Relaxed structures from a DFT study of these cases:
- the reaction C4H10O3P* + H* → BuPO3H2 at a full inhibitor layer of butylphosphonic acid (bound by BuPO3H2 + OH* → PC4H10O3* + H2O; 1.4 per nm²) on amorphous WO3 with 4.1 OH per nm² (a model of tungsten's native oxide)
- the reaction C4H10O3P* + H* → C4H10 + HO3P* at a full inhibitor layer of butylphosphonic acid (bound by BuPO3H2 + OH* → PC4H10O3* + H2O; 1.4 per nm²) on amorphous WO3 with 4.1 OH per nm² (a model of tungsten's native oxide)

They can include metastable forms and reference structures, such as a clean host or a free molecule. Learned potentials proposed many of the starting structures, and made any amorphous part.

A slab (C8H24O79P2W24), relaxed in r2SCAN+rVV10 with the first 41 atoms held:
137
Lattice="13 0 0 -6.5 11.2583 0 0 0 30" pbc="T T F"
O 9.265 6.312 6
O 4.03 7.802 6.834
O 5.083 1.396 6.901
O 6.802 7.093 6.995
W 8.525 6.497 7.505
O 9.619 2.319 7.848
W 5.19 7.299 7.954
O -4.59 11.031 8.09
O 8.461 4.839 8.161
O -3.351 7.589 8.39
W 5.209 1.922 8.495
O -0.436 8.037 8.541
O 4.078 3.421 8.591
O 6.772 2.964 8.651
O 0 2.267 8.779
O 4.562 5.848 8.786
O 1.914 5.646 9.039
W 8.707 3.062 9.056
O 5.324 8.605 9.173
O 6.236 0.538 9.312
O -2.498 9.727 9.434
O 3.776 1.086 9.534
O 7.17 6.813 9.628
W -1.751 8.041 9.59
W 3.143 4.679 9.686
W -3.952 10.958 9.659
O -5.116 9.355 10.006
O -2.032 6.262 10.066
O 8.383 1.628 10.191
O 9.856 3.882 10.182
O 2.038 3.284 10.321
W 0.402 2.379 10.408
O 1.269 0.734 10.642
W 6.707 8.163 10.662
O -0.513 4.042 10.75
W 7.045 0.512 11.014
O 11.819 1.503 11.228
O 2.555 7.682 11.188
O 1.342 10.29 11.179
O 3.686 5.254 11.291
O -0.996 8.367 11.286
O 5.694 9.838 11.305
W -1.931 4.962 11.417
O 5.265 7.311 11.639
O 5.395 0.175 11.755
O -3.486 10.382 11.768
O 9.24 5.727 11.98
O 7.752 7.886 12.188
W 5.125 11.232 12.214
O -1.016 6.091 12.45
W 3.569 7.035 12.381
O 7.239 1.719 12.512
O 3.264 1.678 12.559
O 10.555 3.701 12.736
O 3.47 10.973 12.69
O 0.639 2.662 12.768
W 3.881 0.143 12.935
W -0.734 8.164 13.218
W 8.755 6.787 13.342
O -2.718 7.702 13.346
O 1.014 8.751 13.298
O 2.282 6.052 13.481
O 3.587 8.453 13.578
O -1.385 9.714 13.676
O 6.094 11.192 13.687
O 4.586 5.81 14.019
O 7.222 5.915 14.001
O 5.294 0.96 14.224
W 6.811 1.89 14.327
O 7.943 0.025 14.36
W 0.771 3.133 14.449
O 2.628 3.514 14.386
O 6.143 3.492 14.378
W 2.333 9.754 14.384
O 8.68 2.835 14.53
O 9.681 5.423 14.528
O -3.746 10.937 14.493
W 10.228 3.689 14.595
O -0.796 4.061 14.608
O 10.989 1.79 14.738
O -0.561 7.321 14.835
O 8.27 8.184 14.859
W 3.016 5.266 15.057
O 3.959 10.478 15.33
O 0.497 1.687 15.443
W 6.039 5.562 15.42
H -0.876 6.67 15.511
W -4.632 9.799 15.602
W 11.769 0.431 15.663
O 1.257 4.628 15.844
O 1.761 9.047 15.835
O 4.405 4.688 16.125
O 2.722 6.717 16.126
O 5.892 7.116 16.094
H 2.139 7.516 16.148
O 6.719 10.42 16.111
O 7.028 1.609 16.225
H 0.526 5.151 16.286
O 10.395 3.824 16.529
O 7.129 4.767 16.612
O -0.872 5.697 16.916
O -3.682 9.642 17.003
H 4.587 1.274 17.103
O 11.41 0.969 17.274
H 7.449 3.994 17.289
H 2.121 1.274 17.415
P -1.675 4.597 17.539
H 8.934 6.204 17.478
H 9.564 0.927 17.742
P 7.467 1.619 17.715
O 8.654 0.61 17.908
H -1.003 2.566 17.942
O -0.714 3.487 18.117
C 4.764 1.508 18.158
H 4.82 2.6 18.226
O 7.81 3.013 18.152
H 6.989 7.758 18.197
H -2.954 7.261 18.333
C -3.592 6.38 18.449
H -0.391 11.067 18.385
C 2.264 1.543 18.466
H 2.223 2.633 18.526
C 6.098 0.884 18.586
C -2.736 5.171 18.843
C 3.589 1.001 18.984
H 1.417 1.144 19.027
H -2.925 11.166 18.952
H 9.63 4.323 19.121
H -4.914 8.769 19.144
C 7.476 7.864 19.17
C 8.323 6.641 19.489
H 7.685 5.753 19.555
H 6.281 1.023 19.656
H -2.094 5.404 19.698
H 6.691 8.006 19.915
H 3.727 1.286 20.032
H 8.791 6.758 20.474

A slab (C4H13O76PW24), relaxed in r2SCAN+rVV10 with the first 41 atoms held:
118
Lattice="13 0 0 -6.5 11.2583 0 0 0 30" pbc="T T F"
O 9.265 6.312 6
O 4.03 7.802 6.834
O 5.083 1.396 6.901
O 6.802 7.093 6.995
W 8.525 6.497 7.505
O 9.619 2.319 7.848
W 5.19 7.299 7.954
O -4.59 11.031 8.09
O 8.461 4.839 8.161
O -3.351 7.589 8.39
W 5.209 1.922 8.495
O -0.436 8.037 8.541
O 4.078 3.421 8.591
O 6.772 2.964 8.651
O 0 2.267 8.779
O 4.562 5.848 8.786
O 1.914 5.646 9.039
W 8.707 3.062 9.056
O 5.324 8.605 9.173
O 6.236 0.538 9.312
O -2.498 9.727 9.434
O 3.776 1.086 9.534
O 7.17 6.813 9.628
W -1.751 8.041 9.59
W 3.143 4.679 9.686
W -3.952 10.958 9.659
O -5.116 9.355 10.006
O -2.032 6.262 10.066
O 8.383 1.628 10.191
O 9.856 3.882 10.182
O 2.038 3.284 10.321
W 0.402 2.379 10.408
O 1.269 0.734 10.642
W 6.707 8.163 10.662
O -0.513 4.042 10.75
W 7.045 0.512 11.014
O 11.819 1.503 11.228
O 2.555 7.682 11.188
O 1.342 10.29 11.179
O 3.686 5.254 11.291
O -0.996 8.367 11.286
W -1.928 4.967 11.438
O 5.723 9.828 11.354
O 5.285 7.306 11.641
O 5.393 0.12 11.773
O -3.5 10.41 11.792
O 9.269 5.648 12.042
O 7.812 7.866 12.157
W 5.121 11.24 12.221
O -0.981 6.099 12.427
W 3.578 7.044 12.373
O 7.116 1.761 12.454
O 3.267 1.675 12.677
O 3.464 10.981 12.684
O 10.713 3.728 12.855
W 3.904 0.126 12.973
O 0.482 2.956 13.048
W -0.716 8.156 13.215
O 1.01 8.783 13.268
O 2.257 6.015 13.395
W 8.731 6.76 13.362
O -2.709 7.621 13.376
O 3.566 8.432 13.579
O 12.575 0.059 13.694
O -1.41 9.663 13.748
O 4.514 5.775 13.932
O 7.099 5.98 13.895
O 8.665 2.73 14.141
O 5.335 0.94 14.289
W 6.822 1.934 14.3
O 7.94 0.043 14.367
O 6.135 3.522 14.437
W 2.336 9.773 14.402
O -3.692 10.875 14.542
W 10.135 3.617 14.634
O 9.529 5.329 14.633
W 0.664 3.256 14.74
O 2.567 3.405 14.825
O -0.483 7.217 14.78
O 8.309 8.092 14.894
O 10.834 1.719 14.97
W 2.913 5.284 15.018
H -0.029 6.353 14.99
O -1.083 3.931 15.171
W 5.911 5.715 15.348
O 3.981 10.393 15.296
O 1 5.081 15.371
O 0.371 1.724 15.647
W -4.581 9.721 15.628
W 11.781 0.369 15.73
O 1.724 9.041 15.823
O 5.69 7.291 15.928
O 6.759 10.345 16.029
O 4.402 4.807 16.113
O 2.773 6.735 16.125
O 7.334 1.862 16.21
H 2.137 7.491 16.152
H 8.115 4.714 16.406
O 7.268 5.182 16.495
O 9.351 3.367 16.598
O -3.715 9.576 17.08
H 3.707 1.787 17.339
P 8.351 2.375 17.257
O 11.453 0.635 17.4
H 5.59 3.368 17.513
H 10.029 0.972 17.747
O 9.053 1.162 17.9
H 5.909 0.885 18.072
C 3.884 1.528 18.388
C 5.913 3.007 18.49
H 3.483 0.529 18.559
C 7.436 3.138 18.606
C 5.373 1.598 18.705
H 7.73 4.186 18.653
H 3.319 2.233 19.003
H 5.463 3.683 19.223
H 7.802 2.652 19.514
H 5.556 1.288 19.74

A slab (C4H14O79P2W24), relaxed in r2SCAN+rVV10 with the first 41 atoms held:
123
Lattice="13 0 0 -6.5 11.2583 0 0 0 30" pbc="T T F"
O 9.265 6.312 6
O 4.03 7.802 6.834
O 5.083 1.396 6.901
O 6.802 7.093 6.995
W 8.525 6.497 7.505
O 9.619 2.319 7.848
W 5.19 7.299 7.954
O -4.59 11.031 8.09
O 8.461 4.839 8.161
O -3.351 7.589 8.39
W 5.209 1.922 8.495
O -0.436 8.037 8.541
O 4.078 3.421 8.591
O 6.772 2.964 8.651
O 0 2.267 8.779
O 4.562 5.848 8.786
O 1.914 5.646 9.039
W 8.707 3.062 9.056
O 5.324 8.605 9.173
O 6.236 0.538 9.312
O -2.498 9.727 9.434
O 3.776 1.086 9.534
O 7.17 6.813 9.628
W -1.751 8.041 9.59
W 3.143 4.679 9.686
W -3.952 10.958 9.659
O -5.116 9.355 10.006
O -2.032 6.262 10.066
O 8.383 1.628 10.191
O 9.856 3.882 10.182
O 2.038 3.284 10.321
W 0.402 2.379 10.408
O 1.269 0.734 10.642
W 6.707 8.163 10.662
O -0.513 4.042 10.75
W 7.045 0.512 11.014
O 11.819 1.503 11.228
O 2.555 7.682 11.188
O 1.342 10.29 11.179
O 3.686 5.254 11.291
O -0.996 8.367 11.286
O 5.686 9.864 11.292
W -1.938 4.962 11.414
O 5.281 7.306 11.632
O 5.4 0.142 11.773
O -3.493 10.383 11.783
O 9.223 5.725 12.018
O 7.743 7.898 12.2
W 5.126 11.237 12.219
W 3.579 7.048 12.373
O 7.219 1.717 12.506
O -1.037 6.079 12.454
O 3.271 1.647 12.671
O 10.551 3.703 12.739
O 3.473 10.954 12.664
O 0.681 2.837 12.841
W 3.9 0.096 12.973
W -0.791 8.125 13.304
O 1.019 8.823 13.253
W 8.71 6.791 13.358
O -2.742 7.673 13.392
O 2.363 6.029 13.458
O 3.622 8.468 13.565
O 6.128 11.115 13.704
O -1.423 9.689 13.815
O 7.218 5.885 14.032
O 4.637 5.817 14.086
O 5.322 0.927 14.238
W 6.824 1.877 14.334
W 2.257 9.716 14.301
O 7.992 0.059 14.385
O 6.126 3.473 14.42
O 10.99 1.686 14.537
O 8.657 2.81 14.464
W 0.75 3.236 14.532
O -3.747 10.906 14.541
W 10.19 3.704 14.593
O 9.646 5.403 14.606
O 2.622 3.502 14.737
O -0.904 4.03 14.721
O -0.441 7.247 14.755
O 8.214 8.194 14.854
W 3.081 5.325 15.103
O 4.011 10.454 15.346
O 0.465 1.714 15.4
H 0.434 5.783 15.383
W 11.783 0.412 15.505
O 1.096 5.056 15.479
W 6.085 5.499 15.499
W -4.655 9.789 15.639
O 1.794 9.028 15.804
O 6.703 10.476 16.149
O 7.016 1.615 16.246
O 4.445 4.709 16.212
O 2.859 6.777 16.176
O 5.995 7.045 16.193
H 2.271 7.583 16.18
O 10.309 3.407 16.513
O 7.213 4.676 16.657
O -3.731 9.584 17.045
O 11.322 1.231 17.145
H 4.53 1.352 17.103
H 7.53 3.945 17.285
H 2.068 1.374 17.408
P 11.272 2.813 17.601
H 9.45 0.606 17.714
P 7.43 1.461 17.726
O -0.388 3.375 17.68
O 8.528 0.337 17.852
C 4.719 1.513 18.17
H 4.831 2.595 18.303
O 7.914 2.79 18.253
H -0.546 10.986 18.306
C 2.22 1.613 18.465
H 2.209 2.701 18.549
C 6.012 0.79 18.56
H 9.439 2.847 18.744
O 10.432 2.786 18.901
H -3.02 11.183 18.908
C 3.523 1.016 18.973
H 1.357 1.236 19.015
H 6.205 0.861 19.635
H 3.665 1.263 20.03
